clean MgO(100) surface, surface O atom (bonded to 5 Mg, and to B of the adsorbate; 0.2 Å above the adsorbate-free surface's top heavy atom) beside intact adsorbed BF3, surface concentration Γ = 0.71 nm⁻² by HSE06 ΔSCF on r2SCAN+rVV10 geometries (remark: its lab check passed, but had no case like this) -> core-level O 1s binding energy (from the vacuum level of the adsorbate-free surface, calibrated to one measured line) 535.76 eV, core-level O 1s binding-energy shift (relative to the substrate's own line) 2.06 eV
hydroxylated h-La2O3(0001) with 10.0 OH nm⁻², surface O atom (bonded to 3 La, and to Al of the adsorbate; 0.7 Å below the adsorbate-free surface's top heavy atom) beside the adsorbed product of the step O-H* + AlMe2(OiPr) → O-AlMe(OiPr)* + CH4, surface concentration Γ = 0.83 nm⁻² by HSE06 ΔSCF on r2SCAN+rVV10 geometries (remark: its lab check passed, but had no case like this; one of several forms of this termination; the surface is metastable, as it has a lower form; the product may have lower forms; a little less sure, as it converged slowly) -> core-level O 1s binding energy (from the vacuum level of the adsorbate-free surface, calibrated to one measured line) 532.78 eV
Ge(100)(2×1) with 0.5 ML OH and 0.5 ML H paired on each dimer, with OH confined to one side of the row, surface O atom (bonded to Ge, and to Si of the adsorbate; 0.1 Å above the adsorbate-free surface's top heavy atom) beside the adsorbed product of the step O-H* + SiH2Cl2 → O-SiH2Cl* + HCl, surface concentration Γ = 0.78 nm⁻² by PBEsol ΔSCF on r2SCAN+rVV10 geometries (remark: its lab check passed, but had no case like this; the product may have lower forms) -> core-level O 1s binding energy (from the vacuum level of the adsorbate-free surface, calibrated to one measured line) 535.90 eV
monoclinic ZrO2(-111) hydroxylated to 4.5 bridged OH groups/nm², surface O atom (bonded to 3 Zr, and to Hf of the adsorbate; 1.0 Å below the adsorbate-free surface's top heavy atom; one of 2 alike) beside the adsorbed product of the step O-H* + O-Hf(NEtMe)3* → (O)2Hf(NEtMe)2* + HNEtMe (earlier: Hf(NEtMe)4 binds at O-H and loses NEtMe as HNEtMe), surface concentration Γ = 0.75 nm⁻² by PBEsol ΔSCF on r2SCAN+rVV10 geometries (remark: its lab check passed, but had no case like this; the product may have lower forms) -> core-level O 1s binding energy (from the vacuum level of the adsorbate-free surface, calibrated to one measured line) 534.45 eV, core-level O 1s binding-energy shift (relative to the substrate's own line) -0.37 eV
bare monoclinic-phase HfO2 (-111) substrate, surface O atom (bonded to 3 Hf, and to Zr of the adsorbate; 0.6 Å below the adsorbate-free surface's top heavy atom) beside the adsorbed product of the step ZrCp(NMe2)3 → Zr(C5H5)(NMe2)2* + NMe2*, surface concentration Γ = 0.76 nm⁻² by r2SCAN ΔSCF on r2SCAN+rVV10 geometries (remark: its lab check passed, but had no case like this; the product may have lower forms) -> core-level O 1s binding energy (from the vacuum level of the adsorbate-free surface, calibrated to one measured line) 535.40 eV, core-level O 1s binding-energy shift (relative to the substrate's own line) -0.09 eV, initial-state part of the O 1s shift (relative to the substrate's own line) -0.03 eV, final-state (screening) part of the O 1s shift (relative to the substrate's own line) -0.06 eV
hydroxylated α-cristobalite SiO2(101) (single silanols, 4.9 OH/nm²), O atom (in CH3AlClO3; bonded to O and C; accepting an H bond from O) of the adsorbed product of the step O-AlMeCl* + O3 → O-AlCl(CH2-OOOH)* (earlier: AlMe2Cl monomer binds at O-H and loses Me as CH4), surface concentration Γ = 0.61 nm⁻² by HSE06 ΔSCF on r2SCAN+rVV10 geometries (remark: its lab check passed, but had no case like this; the product may have lower forms) -> core-level O 1s binding energy (from the vacuum level of the adsorbate-free surface, calibrated to one measured line) 539.98 eV, core-level O 1s binding-energy shift (relative to the substrate's own line) 2.03 eV
hydroxylated w-ZnO(0001) with a bridging OH coverage of 5.6 nm⁻², surface O atom (bonded to H and Zn; accepting 2 H bonds from O; 0.6 Å above the adsorbate-free surface's top heavy atom) beside intact adsorbed HCOOH, surface concentration Γ = 0.92 nm⁻² by PBEsol ΔSCF on r2SCAN+rVV10 geometries (remark: the slab has an unscreened polarization field; the slab's own field lowers the top's lines by roughly 0.2 eV against the substrate's; at best metastable, as a reacted form is lower; a bond of the surface opens) -> core-level O 1s binding energy (from the vacuum level of the adsorbate-free surface, calibrated to one measured line) 534.79 eV, core-level O 1s binding-energy shift (relative to the substrate's own line) 1.27 eV
orthorhombic Hf0.5Zr0.5O2 between W(001) electrodes, O atom (bonded to 1 Hf at 1.98 Å and 1 Zr at 1.99 Å with an angle of 153°; 2.8 Å from the defect's centre; 4.2 Å into the orthorhombic Hf0.5Zr0.5O2 from the electrode's outer plane that the polarization points away from) at N on O's site (1.8 Å into the orthorhombic Hf0.5Zr0.5O2 from the electrode's outer plane that the polarization points away from) in a stack by LAK ΔSCF on r2SCAN geometries (remark: atoms' shifts narrowly missed their lab check; one small model of the interface; the oxide's binding energies are probably too high) -> core-level O 1s binding energy (from the Fermi level, calibrated to one measured line) 530.15 eV
TiN(111) with a mixed O/OH termination (O:OH = 2:1) filling all sites of the next N layer, surface O atom (bonded to 3 Ti; accepting an H bond from N; 0.1 Å below the adsorbate-free surface's top heavy atom; one of 3 alike) beside reacted Hf(NEtMe)4 (turned into C12H35HfN4 (with H3 from the slab, on O)), surface concentration Γ = 0.62 nm⁻² by PBEsol ΔSCF on r2SCAN+rVV10 geometries (remark: its lab check passed, but had no case like this; an idealized termination; other products may be lower; the hole is probably overscreened in this small cell) -> core-level O 1s binding energy (from the Fermi level, calibrated to one measured line) 530.53 eV
hydroxylated (001) surface of anatase TiO2 with 4.7 terminal OH groups per nm², surface O atom (bonded to H and Ti, and to Zr of the adsorbate; 0.3 Å above the adsorbate-free surface's top heavy atom) beside the adsorbed product of the step O-H* + ZrCl4 → O-ZrCl3* + HCl, surface concentration Γ = 0.78 nm⁻² by r2SCAN ΔSCF on r2SCAN+rVV10 geometries (remark: its lab check passed, but had no case like this; the real surface's full reconstruction is left out; the product may have lower forms) -> core-level O 1s binding energy (from the vacuum level of the adsorbate-free surface, calibrated to one measured line) 537.55 eV, core-level O 1s binding-energy shift (relative to the substrate's own line) 1.90 eV, initial-state part of the O 1s shift (relative to the substrate's own line) 0.54 eV, final-state (screening) part of the O 1s shift (relative to the substrate's own line) 1.36 eV
β-Si3N4(0001) with 6.0 NH2 and 6.0 NH per nm², O atom (in a molecule with no bond to the surface; bonded to C; accepting an H bond from N) of intact adsorbed tBuCOOH, coverage 0.67 per nm² by r2SCAN ΔSCF on r2SCAN+rVV10 geometries (remark: its lab check passed, but had no case like this) -> core-level O 1s binding energy (from the vacuum level of the adsorbate-free surface, calibrated to one measured line) 535.64 eV
hydroxylated rutile SnO2(110), with 4.7 terminal OH and 4.7 bridging OH per nm², surface O atom (bonded to 2 Sn, and to Sn of the adsorbate; 0.6 Å below the adsorbate-free surface's top heavy atom) beside the adsorbed product of the step (O)2Sn(NMe2)2* + H2O → (O)2Sn(NMe2)(OH)* + HNMe2 (earlier: Sn(NMe2)4 binds at O-H and loses NMe2 as HNMe2, then the grafted group loses NMe2 as HNMe2 to another O-H), coverage 0.78 per nm² by PBEsol ΔSCF on r2SCAN+rVV10 geometries (remark: its lab check passed, but had no case like this; one NMe2 had taken a further hydrogen beforehand, which the equation doesn't show; the product may have lower forms) -> core-level O 1s binding energy (from the vacuum level of the adsorbate-free surface, calibrated to one measured line) 536.10 eV, core-level O 1s binding-energy shift (relative to the substrate's own line) 0.16 eV
Mo(110)-(2×1) with 0.5 ML of O in threefold hollow sites, O atom (in C4H10O3P; bonded to P, and to Mo of the surface; accepting an H bond from O) of reacted BuPO3H2 (split into C4H10O3P (on Mo) and H (on O)), surface concentration Γ = 0.55 nm⁻² by r2SCAN ΔSCF on r2SCAN+rVV10 geometries (remark: its lab check passed, but had no case like this; other products may be lower) -> core-level O 1s binding energy (from the Fermi level, calibrated to one measured line) 531.53 eV
clean AlN(10-10) surface, O atom (in C5H2F5O2; bonded to C, and to Al of the surface; accepting an H bond from O) of reacted hexafluoroacetylacetone (enol) (split into C5H2F5O2 (on Al and N) and F (on Al)), surface concentration Γ = 1.08 nm⁻² by HSE06 ΔSCF on r2SCAN+rVV10 geometries (remark: its lab check passed, but had no case like this; other products may be lower) -> core-level O 1s binding energy (from the vacuum level of the adsorbate-free surface, calibrated to one measured line) 536.80 eV
hydroxylated (0001) surface of α-Al2O3 with a bridging OH density of 15.3 nm⁻², surface O atom (bonded to H and 2 Al, and to Cu of the adsorbate; donating 2 H bonds to O; level with the adsorbate-free surface's top heavy atom) beside the adsorbed product of the step O-H* + [Cu(iPr-amd)]2 → O-Cu2(iPr-amd)* + HiPr-amd (iPr-amd = N,N'-diisopropylacetamidinato), surface concentration Γ = 0.73 nm⁻² by r2SCAN ΔSCF on r2SCAN+rVV10 geometries (remark: its lab check passed, but had no case like this; the product may have lower forms) -> core-level O 1s binding energy (from the vacuum level of the adsorbate-free surface, calibrated to one measured line) 536.03 eV, core-level O 1s binding-energy shift (relative to the substrate's own line) 1.79 eV, initial-state part of the O 1s shift (relative to the substrate's own line) 1.46 eV, final-state (screening) part of the O 1s shift (relative to the substrate's own line) 0.33 eV
(100)-oriented Si0.5Ge0.5 with a bare surface (tilted dimers, p(2×2) superstructure), O atom (bonded to H and O, and to Si of the surface) of intact adsorbed H2O2, surface concentration Γ = 0.82 nm⁻² by HSE06 ΔSCF on r2SCAN+rVV10 geometries (remark: one random arrangement of the alloy; at best metastable, as a reacted form is lower; less sure, as electrons probably drifted into a level that the hole pulls down) -> core-level O 1s binding energy (from the vacuum level of the adsorbate-free surface, calibrated to one measured line) 539.64 eV
a-InGaZnO4 (6.9 OH/nm²), surface O atom (bonded to Ga and In, and to Sn of the adsorbate; 0.4 Å below the adsorbate-free surface's top heavy atom) beside the adsorbed product of the step O-H* + O-Sn(NMe2)3* → (O)2Sn(NMe2)2* + HNMe2 (earlier: Sn(NMe2)4 binds at O-H and loses NMe2 as HNMe2), surface concentration Γ = 0.86 nm⁻² by HSE06 ΔSCF on r2SCAN+rVV10 geometries (remark: its lab check passed, but had no case like this; one small patch, and a learned potential made the glass; the surface is metastable, as it has a lower form; the product may have lower forms) -> core-level O 1s binding energy (from the vacuum level of the adsorbate-free surface, calibrated to one measured line) 535.14 eV, core-level O 1s binding-energy shift (relative to the substrate's own line) 0.60 eV
clean NiSi(010) (Pnma setting, b the shortest axis), O atom (bonded to C; one of 5 alike) of intact adsorbed Cr(CO)6, surface concentration Γ = 0.89 nm⁻² by PBEsol ΔSCF on r2SCAN+rVV10 geometries (remark: its lab check passed, but had no case like this; the thin slab distorts; the surface is metastable, as it has a lower form; at best metastable, as a reacted form is lower) -> core-level O 1s binding energy (from the Fermi level, calibrated to one measured line) 532.80 eV
bare (111)-oriented iridium surface, O atom (in C10H9Co2O4; bonded to C; O-C 1.17 Å; one of 2 alike) of reacted dicobalt hexacarbonyl tert-butylacetylene (split into C10H9Co2O4 (on Ir), 2 × CO (on Ir) and H (on Ir)), surface concentration Γ = 0.63 nm⁻² by RPBE ΔSCF on r2SCAN+rVV10 geometries (remark: its lab check passed, but had no case like this; other products may be lower) -> core-level O 1s binding energy (from the Fermi level, calibrated to one measured line) 530.91 eV
bare (100)-oriented copper surface, O atom (bonded to H and C, and to Cu of the surface; donating an H bond to O) of intact adsorbed acetylacetone (enol), surface concentration Γ = 0.99 nm⁻² by r2SCAN ΔSCF on r2SCAN+rVV10 geometries (remark: its lab check passed, but had no case like this) -> core-level O 1s binding energy (from the Fermi level, calibrated to one measured line) 532.14 eV
clean Si-Co-Si trilayer-terminated CoSi2(111), O atom (bonded to Ru, and to Si of the surface; one of 4 alike) of intact adsorbed RuO4, surface concentration Γ = 0.91 nm⁻² by PBEsol ΔSCF on r2SCAN+rVV10 geometries (remark: its lab check passed, but had no case like this; partly dissociated, with a bond stretched by over 18%; may be in another magnetic state; at best metastable, as a reacted form is lower; a bond of the surface opens) -> core-level O 1s binding energy (from the Fermi level, calibrated to one measured line) 529.34 eV
TaN(001)/monoclinic HfO2(001)/TaN(001), O atom (bonded to 2 Hf at 2.00 to 2.20 Å and 1 Ta at 2.02 Å; 3.7 Å from the defect's centre; 1.8 Å into the monoclinic HfO2(001) from the electrode's outer plane) at Al on Hf's site (3.2 Å into the monoclinic HfO2(001) from the electrode's outer plane) in a stack by r2SCAN ΔSCF (remark: atoms' shifts narrowly missed their lab check; one small model of the interface; the stack has a lower, rebuilt form; includes a wider rearrangement of the stack; atoms move off their sites; the oxide's binding energies are probably too high) -> core-level O 1s binding energy (from the Fermi level, calibrated to one measured line) 531.00 eV
clean β-Ga2O3(010) surface, surface O atom (bonded to 2 Ga, and to Si of the adsorbate; level with the adsorbate-free surface's top heavy atom) beside reacted SiH4 (split into SiH3 (on O) and H (on Ga)), surface concentration Γ = 0.73 nm⁻² by r2SCAN ΔSCF on r2SCAN+rVV10 geometries (remark: its lab check passed, but had no case like this; the surface is metastable, as it has a lower form; other products may be lower) -> core-level O 1s binding energy (from the vacuum level of the adsorbate-free surface, calibrated to one measured line) 537.41 eV, core-level O 1s binding-energy shift (relative to the substrate's own line) 1.07 eV, initial-state part of the O 1s shift (relative to the substrate's own line) 0.68 eV, final-state (screening) part of the O 1s shift (relative to the substrate's own line) 0.39 eV